DFT results

OH-terminated α-cristobalite SiO2(101) with 4.9 single Si-OH groups per nm², band of the O-H stretch of weakly hydrogen-bonded OH bonded to Si (one mode per cell) at the reacting site after the step O-H* + Hf(OMe)4 → O-Hf(OMe)3* + MeOH, cell area 1.6 nm²; r2SCAN+rVV10 (remark: such values missed their lab check in r2SCAN+rVV10; the product may have lower forms; rough for a hydrogen-bonded group); Morse-corrected vibrational frequency: 3548 cm-1